Calculated properties

At the PET-MAD-S 1.6 (machine-learned potential) level, BePb4SSe4 [I4mm, No. 107] shows a cell volume per atom of 27.8 Å³/atom.
At the GGA-PBEsol level, ε-FeSi [P213, No. 198] (uniaxial strain ∥ [111]: +1.6%) shows a cell volume per atom of 10.8 Å³/atom.